* CrFe2Ni5 (space group I4/mmm): DFT (LDA) (remark: doubtful: it includes the strain energy of another functional's geometry) formation energy per atom 0.02 eV per atom
* Ti2Pt2S3Se5 (space group Pm): mBEEF (remark: doubtful: it includes the strain energy of another functional's geometry) formation energy per atom -0.79 eV per atom